[r2SCAN+rVV10] monoclinic DyLaRb2Se4 in P2/m: density-of-states mass of conduction electrons = 0.92 m_e, effective conduction band density of states (300 K) = 2.2e+19 per cm³, energy offset of the second conduction band from the first = 0.05 eV, mh = 0.89 m_e, density of states effective mass of holes = 1.4 m_e, effective valence band density of states (300 K) = 4e+19 per cm³
[r2SCAN] Ta10W in C2/m: ⟨V_Bader⟩(Ta) = 17.5 Å3, ⟨V_Bader⟩(W) = 20.5 Å3